First-principles data

formula  case  theory  remark  result
SiO₂(101) (α-cristobalite, single SiOH: 4.9 nm⁻²)  O atom (in C2CoNO3; bonded to C; one of 2 alike) of the adsorbed product of the step Co(CO)3(NO) → Co(CO)2(NO)* + CO, adsorbed at a surface density of 0.61 × 10¹⁴ per cm²  r2SCAN on r2SCAN+rVV10 geometries  the product may have lower forms  ground-state QTAIM charge of O -1.14 e; Bader charge on core-ionised O, counting the hole's positive charge -0.66 e; screening electrons gained by the adsorbate with the core hole (Bader count, which overstates charge transfer) 0.10
hydroxylated hexagonal La2O3(0001), with 10.0 OH per nm²  O atom (bonded to Mo, and to La of the surface) of intact adsorbed MoO2Cl2, coverage 0.83 per nm²  r2SCAN on r2SCAN+rVV10 geometries  one of several forms of this termination; the surface is metastable, as it has a lower form; partly dissociated, with a bond stretched by over 18%; a bond of the surface opens; a little less sure, as it converged slowly  Bader charge on core-ionised O, counting the hole's positive charge -0.63 e; screening electrons gained by the adsorbate with the core hole (Bader count, which overstates charge transfer) 0.31